First-principles data

CrB-type NiB
functional: DFT-r2SCAN
wavelength (dip in reflectance): 750 nm
reflectance (dip in reflectance): 45 %

CeBiNpN2 (I4mm)
functional: DFT-r2SCAN
wavelength (dip in reflectance): 480 nm
reflectance (dip in reflectance): 32 %